Calculated properties

GW (G0W0 from r2SCAN) predicts that rhombohedral Ti3SeS5 in R3 (on the lattice of Zr3SeS5) has a calculated band gap of 1.23 eV.

PBEsol predicts that monoclinic LaYTl2Te3S in Pm has a formation energy of -1.15 eV per atom.

PET-OMAD-S (machine-learned potential) gives cubic Ti6In2N in Fm-3m a formation energy of -0.64 eV per atom.

MACE-MPA-0 (machine-learned potential) gives tetragonal Nb3Mo4Cu in I4/mmm a formation energy of 0.11 eV per atom.